## K2AcSbSe4 (No. 10), at the lattice parameters of K2AcSbTe4
DSH results
computed energy band gap: 1.9 eV

## BaMgAg2In (No. 119)
PBEsol results
remark: without LO-TO splitting
maximum zone-center phonon frequency (no LO-TO splitting): 192 cm-1

## Pb4Se2STe (Pm)
PBEsol results
directionally averaged hole effective mass (harmonic mean): 0.306 mₑ

## CsLi2F3 (I4/mmm)
HSE06 results
computed lowest direct bandgap: 9.448 eV